Calculations on a Ge dopant on a P site (Ge_P) in cubic AsIn4P3 [P-43m] (1 of 12 replaced) with PET-MAD-S 1.6 (machine-learned potential) yield a ΔE_sub of 1.4 eV.
Calculations on Sn substituting for Si in Ge3Si3N8 [P31c] (1 in 6) with PET-OMat-S (machine-learned potential) yield a ΔE_sub of 3.9 eV.
With LAK, we obtain for a Sb dopant on a Si site (Sb_Si) (site 3 of 3) in monoclinic Ge4Si3Sn [C2] (1 of 12 replaced) (remark: doubtful: it includes the strain energy of another functional's geometry) a ΔE_sub of 1.0 eV.
With PBE+D3(BJ), we obtain for a Se dopant on a Cl site (Se_Cl) in trigonal ClPZr [P3m1] (biaxial ε∥ = +2.4% on (0001), doping level 1/9) a ΔE_sub of 1.6 eV.